## CH3CNC(CH)CH2 adsorbed on Al/Cu-terminated θ-CuAl2 (101) slab
RPBE//rev-vdW-DF2 results
remark: the same calculation in rev-vdW-DF2 missed its lab check
formation energy E_f with respect to gaseous CH4, NH3 and H2: 8.09 eV

## C_Si near the interface of SiO2 with the polar (0001) and (000-1) faces of 4H-SiC, 1.3 Å into the amorphous SiO2 from interface 2, the C face, (000-1), of 4H-SiC against SiO2, at a site bonded to 4 O, Fermi level at the VBM of 4H-SiC, against graphite and Si
r2SCAN results
remark: one site in one model; includes a wider rearrangement of the stack; involves a charge that breaks a bond of the interface's own; not checked against measurements
formation energy for a defect charge of -2: 10.48 eV

## adsorbed CH3CHOH on Mo(110) (cyclopentadienyl precoverage 2.3 nm⁻²), surface cell area 1.75 nm²
optB88-vdW//rev-vdW-DF2 results
remark: the same calculation in rev-vdW-DF2 missed its lab check on clean surfaces
formation energy E_f with respect to gaseous CH4, H2O and H2: 1.10 eV

## oxygen vacancy near the Si2N2O/Si(001) interface, depth 0.3 Å from interface 1 into amorphous Si2N2O, site bonded to 2 Si, E_F at VBM(Si), relative to gas-phase O2 molecules
r2SCAN results
remark: one site in one model; not converged with the cell's size; not checked against measurements
formation energy for a defect charge of +2: 5.30 eV

## HCOO adsorbed on Rh(211) precovered with 1.7 (EtCp) per nm², 1.78 nm² cell
r2SCAN+rVV10//rev-vdW-DF2 results
remark: the same calculation in rev-vdW-DF2 missed its lab check on clean surfaces; the slab's lower magnetic state isn't used
formation energy E_f with respect to gaseous H2O, CH4 and H2: 0.65 eV

## an O vacancy near the interface of HfO2/SiO2 on Si(001), 0.8 Å into the amorphous SiO2 from interface 3, the second interface of SiO2 with HfO2, at a site bonded to 2 Hf + 1 Si, Fermi level at the VBM of Si, against O2 molecules
HISS results
remark: one site in one model; the defect moves or rebonds away from this site; not converged with the cell's size; not checked against measurements
formation energy for a defect charge of 0: 5.59 eV

## atomic N adsorbed on Ru(0001) precovered with 1.3 dmbd per nm², 1.59 nm² cell, dmbd: 2,3-dimethylbutadiene
rev-vdW-DF2 results
remark: this method missed its lab check on clean surfaces
E_form using NH3 gas and H2 gas as references: -0.42 eV

## interstitial O in amorphous In-Zn oxide (In:Zn = 5:1), at a site where it rests at charge 0 as a peroxide ion, with O bonded to In at 2.31 Å, In at 2.36 Å, In at 2.42 Å, and O bonded to Zn at 2.06 Å, In at 2.20 Å, In at 2.39 Å, Fermi level at the conduction band minimum, against ½O2
DD-PBE0 results
remark: a learned potential made the glass; not checked against measurements, and a related check on crystals missed; a single hole may be bound too weakly; one site in one model; a lower form of another sort isn't counted
energy of formation for charge state -1: 0.43 eV

## interstitial O in amorphous InGaZnO4 of low density (5.53 g/cm³), at a site where it rests at charge 0 as a peroxide ion, with O bonded to Ga at 1.94 Å, In at 2.19 Å, and O bonded to Ga at 2.02 Å, In at 2.14 Å, Fermi level at the conduction band minimum, against ½O2
HISS results
remark: a learned potential made the glass; not checked against measurements, and a related check on crystals missed; one site in one model
energy of formation for charge state 0: 0.97 eV
energy of formation for charge state -2: -2.25 eV

## an Al vacancy near the interface of pseudomorphic Al0.5Ga0.5N on GaN(0001), 6.0 Å into the Al0.5Ga0.5N from interface 2, the N face, (000-1), of GaN against Al0.5Ga0.5N, at a site bonded to 4 N, Fermi level at the VBM of GaN, against fcc Al
r2SCAN results
remark: one site in one model; a broken-symmetry spin state; not checked against measurements
formation energy for a defect charge of +1: 9.51 eV

## germanium monovacancy near the interface of Al2O3 with the (001) face of germanium, 7.6 Å from interface 1 into the Ge, upper (001) Ge face in contact with Al2O3, 4×Ge bonds at the site, E_F at Ge valence-band top, chemical potential from Ge
HISS results
remark: one site in one model; a nearby site is lower; a lower state of another sort isn't counted; not converged with the cell's size; not checked against measurements
formation energy for a defect charge of -3: 4.81 eV

## interstitial Cl in amorphous In-Ga-Zn oxide (In:Ga:Zn = 2:1:1), at a site where it rests at charge -1 as a chloride ion, with Cl bonded to Zn at 2.42 Å, In at 2.55 Å, Zn at 2.69 Å, Fermi level at the conduction band minimum, against ½Cl2
HISS results
remark: a learned potential made the glass; not checked against measurements; one site in one model
energy of formation for charge state -1: -1.72 eV

## gallium vacancy near the interface of Al2O3 with the As-terminated (001) surface of In0.5Ga0.5As, 2.4 Å into the In0.5Ga0.5As from interface 2, the lower As-terminated (001) face of In0.5Ga0.5As against Al2O3, at a site bonded to 4 As, Fermi level at the VBM of In0.5Ga0.5As, against α-Ga
HISS results
remark: one site in one model; the defect moves or rebonds away from this site; a hybrid's energy for a metal is a doubtful reference; not checked against measurements
formation energy for a defect charge of +1: 1.39 eV
formation energy for a defect charge of 0: 2.70 eV

## CH2CHCH adsorbed on the AlCl-precovered (5.9 nm⁻²), Al/Rh-terminated RhAl(110) surface, surface cell area 1.01 nm²
rev-vdW-DF2 results
remark: this method missed its lab check on clean surfaces; an adsorbed state may be short-lived
E_form using CH4 gas and H2 gas as references: 4.38 eV
adsorption energy penalty vs. the clean surface (positive = weaker binding): 1.17 eV

## W at the Hf site near the interface of a-HfO2 on ML WS2, 2.2 Å into the amorphous HfO2 from interface 1, at a site bonded to 7 O, Fermi level at the VBM of monolayer WS2, against bcc W and hcp Hf
HISS results
remark: one site in one model; the defect moves or rebonds away from this site; a hybrid's energy for a metal is a doubtful reference; not checked against measurements
formation energy for a defect charge of 0: 6.50 eV
formation energy for a defect charge of -1: 8.40 eV
formation energy for a defect charge of -2: 11.48 eV

## interstitial H in amorphous In-Si-Zn oxide (In:Si:Zn = 3:1:2), mean over sites, Fermi level at the conduction band minimum, against ½H2
r2SCAN results
remark: a learned potential made the glass; not checked against measurements
energy of formation for charge state +1: -0.83 eV
formation energy E_f of the -1 charge state (-1 state restricted to the hydride): 1.08 eV

## SiH2SiH2 adsorbed on Si-terminated Mo3Si(110) precovered with 4.4 Cl per nm², 1.35 nm² cell
RPBE//rev-vdW-DF2 results
remark: the same calculation in rev-vdW-DF2 missed its lab check on clean surfaces
E_form using SiH4 gas and H2 gas as references: -1.22 eV
adsorption energy penalty vs. the clean surface (positive = weaker binding): -0.14 eV

## aluminum vacancy near the interface of (0001)-oriented Al0.25Ga0.75N with Al2O3, 6.0 Å into the Al0.25Ga0.75N from interface 1, the Ga face, (0001), of Al0.25Ga0.75N against Al2O3, at a site bonded to 4 N, Fermi level at the VBM of Al0.25Ga0.75N, against fcc Al
HSE06 results
remark: one site in one model; the defect moves or rebonds away from this site; a hybrid's energy for a metal is a doubtful reference; not checked against measurements
formation energy for a defect charge of +4: 6.32 eV
formation energy for a defect charge of +3: 6.48 eV
formation energy for a defect charge of +2: 7.61 eV

## Cu interstitial near the SiO2/Si3N4 interface, 0.5 Å into the amorphous SiO2 from interface 2, bonded to 2 N + 2 O at charge +2, bonded to 1 N + 1 O + 2 Si at charge -1, Fermi level at the VBM of amorphous Si3N4, against fcc Cu
HISS results
remark: one site in one model; its depth differs with its charge; a hybrid's energy for a metal is a doubtful reference; not checked against measurements
formation energy for a defect charge of +1: -0.75 eV

## CF2C(O)CHC(CF3)O adsorbed on the Al/Cu-terminated (001) surface of η2-CuAl, indexed with b < c < a
rev-vdW-DF2 results
remark: this method missed its lab check; some starts fell apart, so it may be short-lived
formation energy relative to H2O(g), CH4(g), HF(g) and H2(g): 6.74 eV

## Si vacancy near the Al2O3/4H-SiC(0001) interface, 4.0 Å into the 4H-SiC from interface 2, the C face, (000-1), of 4H-SiC against Al2O3, at a site bonded to 4 C, Fermi level at the VBM of 4H-SiC, against Si
HSE06 results
remark: one site in one model; the defect moves or rebonds away from this site; includes a wider rearrangement of the stack; involves a charge that breaks a bond of the interface's own; not checked against measurements
formation energy for a defect charge of 0: 6.84 eV

## interstitial O atom close to the interface of amorphous Al2O3 with single-layer MoS2, 0.4 Å into the monolayer MoS2 from interface 1, bonded to 1 S at charge 0, bonded to 2 Al + 1 H at charge -2, Fermi level at the VBM of monolayer MoS2, against O2 molecules
HISS results
remark: one site in one model; the defect moves or rebonds away from this site; its depth differs with its charge; not checked against measurements
formation energy for a defect charge of -1: 3.32 eV
formation energy for a defect charge of -2: 4.69 eV

## an O vacancy near the interface of SiO2 on the polar faces of Al0.25Ga0.75N, 1.8 Å into the amorphous SiO2 from interface 2, the N face, (000-1), of Al0.25Ga0.75N against SiO2, at a site bonded to 1 Ga + 1 Si, Fermi level at the VBM of Al0.25Ga0.75N, against O2 molecules
HSE06 results
remark: one site in one model; not checked against measurements
formation energy for a defect charge of 0: 3.87 eV

## NH2NH(ads) on Ir(211) at a preadsorbed hfac coverage of 1.6 nm⁻², 1.82 nm² cell, hfac: hexafluoroacetylacetonate
r2SCAN+rVV10//rev-vdW-DF2 results
remark: the same calculation in rev-vdW-DF2 missed its lab check on clean surfaces
E_form using NH3 gas and H2 gas as references: -0.09 eV

## SiI2CH3 adsorbate on a Si/Ti-terminated (131) slab of C54-type TiSi2 (bulk axes a < b < c)
rev-vdW-DF2 results
remark: this method missed its lab check; some starts fell apart, so it may be short-lived
formation energy relative to CH4(g), SiH4(g), HI(g) and H2(g): -3.79 eV

## HfH(NH2)Cp adsorbed on Hf/N-terminated HfN(100)
r2SCAN+rVV10//rev-vdW-DF2 results
remark: the same calculation in rev-vdW-DF2 missed its lab check
reaction energy to form it from solid hafnium and gaseous CH4, NH3 and H2: 2.09 eV

## SiH2I adsorbed on Ni/Si-terminated NiSi(111) precovered with 2.6 PF3 per nm², 1.16 nm² cell
r2SCAN+rVV10//rev-vdW-DF2 results
remark: the same calculation in rev-vdW-DF2 missed its lab check on clean surfaces
formation energy E_f with respect to gaseous SiH4, HI and H2: -1.87 eV
adsorption energy penalty vs. the clean surface (positive = weaker binding): 0.08 eV

## interstitial O near the interface of HfO2 on GaN(0001), 4.4 Å into the amorphous HfO2 from interface 2, the N face, (000-1), of GaN against HfO2, bonded to 3 Hf + 1 O at charge 0, bonded to 4 Hf at charge -2, Fermi level at the VBM of GaN, against O2 molecules
HISS results
remark: one site in one model; not converged with the cell's size; not checked against measurements
formation energy for a defect charge of -1: 1.89 eV
formation energy for a defect charge of -2: 2.84 eV

## SiClN(CH3)2 adsorbed on Co/Si-terminated CoSi2(110)
r2SCAN+rVV10//rev-vdW-DF2 results
remark: the same calculation in rev-vdW-DF2 missed its lab check
E_f vs. CH4(g), NH3(g), SiH4(g), HCl(g) and H2(g): -0.40 eV

## oxygen vacancy near the HfO2/Ge(001) interface, 0.4 Å into the amorphous HfO2 from interface 1, the upper (001) face of Ge against HfO2, at a site bonded to 2 Ge + 1 Hf, Fermi level at the VBM of Ge, against O2 molecules
r2SCAN results
remark: one site in one model; a nearby site is lower; a lower state of another sort isn't counted; includes a wider rearrangement of the stack; a lower structure may be missing; a broken-symmetry spin state; not checked against measurements
formation energy for a defect charge of +2: 3.95 eV

## CH2 on Si-terminated MnP-type RhSi(011) (cell axes b < a < c) pre-covered with 15.2 Si/nm², surface cell area 1.58 nm²
rev-vdW-DF2 results
remark: this method missed its lab check on clean surfaces; an adsorbed state may be short-lived
E_form using CH4 gas and H2 gas as references: 0.15 eV
adsorption energy penalty vs. the clean surface (positive = weaker binding): -0.76 eV

## extra Zn atom at an interstitial site near the amorphous HfO2/amorphous InGaZn4O7 interface, 3.9 Å into the amorphous InGaZn4O7 from interface 2, bonded to 4 O at charge +2, Fermi level at the VBM of amorphous InGaZn4O7, against hcp Zn
HSE06 results
remark: one site in one model; the defect moves or rebonds away from this site; a hybrid's energy for a metal is a doubtful reference; not checked against measurements
formation energy for a defect charge of +2: -5.43 eV